## a-Si3N4 with an areal density of 4.3 per nm² for NH2 and 4.3 per nm² for NH, reaction N-H* + MoCl5 → N-MoCl4* + HCl at a full inhibitor layer of acetylacetone (enol) (bound by Hacac + NH2* → C5H7O2* + NH3; 3.4 per nm²), A = 1.16 nm², P = 10 Pa
transition-state theory on HSE06-D3(BJ)//r²SCAN+rVV10 results
remark: not checked against measurements; from a constrained structure, not a true saddle; its edge-sharing tetrahedra may be unusually reactive; one patch of a glass that a learned potential made; the slab has a lower form; with estimated vibrations
log k (base 10, k in s⁻¹) for the surface reaction from the adsorbed state at 400 °C: -35.0

## a-HfO2 slab with 6.7 surface OH per nm², reaction O-H* + HfCp(NMe2)3 → O-Hf(C5H5)(NMe2)2* + HNMe2 (HfCp(NMe2)3 = (cyclopentadienyl)tris(dimethylamido)hafnium) at a full inhibitor layer of methanesulfonic acid (bound by MeSO3H + OH* → CH3SO3* + H2O; 4.2 per nm²), A = 1.19 nm², P = 10 Pa
transition-state theory on optB88-vdW//r²SCAN+rVV10 results
remark: not checked against measurements; a higher saddle may lie on the way; an unconfirmed saddle; one patch of a glass that a learned potential made; with estimated vibrations
log k (base 10, k in s⁻¹) for the surface reaction from the adsorbed state at 250 °C: -18.6

## a-SiO2 slab with 4.1 surface OH per nm², reaction O-H* + Ru(EtCp)2 → O-Ru(EtCp)* + EtCpH (Ru(EtCp)2 = bis(ethylcyclopentadienyl)ruthenium) at a full inhibitor layer of hexamethyldisilazane (bound by SiMe3(NHSiMe3) + H* → SiC3H9* + SiC3H11N; 2.8 per nm²), A = 1.45 nm², P = 10 Pa
transition-state theory on HSE06-D3(BJ)//r²SCAN+rVV10 results
remark: not checked against measurements; from a constrained structure, not a true saddle; one patch of a glass that a learned potential made; the slab has a lower form; with estimated vibrations
log k (base 10, k in s⁻¹) for the surface reaction from the adsorbed state at 250 °C: -45.0

## clean Mo(110) surface, reaction [C6H5O]* + MoO2Cl2 → Cl* + [C6H5O]MoO2Cl* at a full inhibitor layer of phenol (bound by phenol → C6H5O* + ½ H2; 2.6 per nm²), A = 1.54 nm², P = 10 Pa
transition-state theory on optB88-vdW//r²SCAN+rVV10 results
remark: not checked against measurements; from a constrained structure, not a true saddle; the top may be a constrained point on the way into the layer; with estimated vibrations
log k (base 10, k in s⁻¹) for the surface reaction from the adsorbed state at 400 °C: 5.4

## amorphous Al2O3 with 7.2 OH per nm², reaction [C4H10O3Si]H* + MoO2Cl2 → [C4H10O3Si]MoO2Cl* + HCl at a full inhibitor layer of butyltrihydroxysilane (bound by Si(nBu)(OH)3 + OH* → SiC4H11O3* + H2O; 3.6 per nm²), less one molecule per cell,, 1.11 nm² cell, gas at 10 Pa
transition-state theory on HSE06-D3(BJ)//r²SCAN+rVV10 results
remark: not checked against measurements; an unconfirmed saddle; one patch of a glass that a learned potential made; the reference layer relaxed to a lower form; the slab has a lower form; with estimated vibrations
log k (base 10, k in s⁻¹) for the surface reaction from the adsorbed state at 400 °C: 5.3

## bare Ru(0001), reaction [C6H13S]* + Ru(EtCp)2 → EtCp* + [C6H13S]Ru(EtCp) (Ru(EtCp)2 = bis(ethylcyclopentadienyl)ruthenium) at a full inhibitor layer of hexanethiol (bound by HexSH → C6H13S* + ½ H2; 5.7 per nm²), 1.57 nm² cell, gas at 10 Pa
transition-state theory on rev-vdW-DF2//r²SCAN+rVV10 results
remark: not checked against measurements; an inhibitor lifts off the surface, over an unknown barrier; from a constrained structure, not a true saddle; with estimated vibrations
log k (base 10, k in s⁻¹) for the surface reaction from the adsorbed state at 250 °C: -53.9

## clean Pt(111) surface, reaction BuPO3H2 → C4H10O3P* + H* (by C-H scission; BuPO3H2 = butylphosphonic acid), A = 1.07 nm², P = 10 Pa
transition-state theory on rev-vdW-DF2//r²SCAN+rVV10 results
remark: this method missed its lab check on sticking probabilities; its electronic state is in doubt; with estimated vibrations
log k (base 10, k in s⁻¹) for the surface reaction from the adsorbed state at 250 °C: 4.0

## clean W(110) surface, reaction [C4H7O]* + Hf(OtBu)4 → OtBu* + [C4H7O]Hf(OtBu)3* (Hf(OtBu)4 = tetrakis(tert-butoxo)hafnium) at a full inhibitor layer of butanal (bound by butanal → C4H7O* + ½ H2; 4.0 per nm²), less one molecule per cell,, A = 1.48 nm², P = 10 Pa
transition-state theory on optB88-vdW//r²SCAN+rVV10 results
remark: not checked against measurements; from a constrained structure, not a true saddle; with estimated vibrations
log k (base 10, k in s⁻¹) for the surface reaction from the adsorbed state at 250 °C: -19.1

## bare TiN(100) surface, reaction Ru(tmm)(CO)3 → Ru(tmm)(CO)2* + CO* (Ru(tmm)(CO)3 = tricarbonyl(trimethylenemethane)ruthenium) at a full inhibitor layer of thiophene (bound by thiophene → C4H3S* + ½ H2; 3.9 per nm²), A = 1.78 nm², P = 10 Pa
transition-state theory on optB88-vdW//r²SCAN+rVV10 results
remark: not checked against measurements; from a constrained structure, not a true saddle; its electronic state is in doubt; the top may be a constrained point on the way into the layer; with estimated vibrations
log k (base 10, k in s⁻¹) for the surface reaction from the adsorbed state at 250 °C: -4.7